amorphous SiO2 film surface carrying 4.1 fluorine atoms per nm², etch step (*O)SiF3 + Cl2(g) → *OCl + SiClF3(g) (Cl2 breaking the last Si-O back bond; once the site has reacted with 1 HF), initial Si site coordination: 3 F at 1.56/1.56/1.57 Å + 1 O at 1.60 Å, A_cell = 1.45 nm² by r²SCAN+rVV10 (remark: not checked against measurements; one patch of a glass that a learned potential made; one site of one small amorphous model; the surface is metastable, as it has a lower form) → pre-reaction adsorption energy, negative for a bound state -0.24 eV, ΔE (separated reactants → separated products) 1.42 eV, best-site net reaction energy including product desorption, relative to the separated reactants 1.29 eV, reaction energy from the separated reactants to the adsorbed products, before desorption 1.05 eV, ΔE_des of the gaseous product 0.38 eV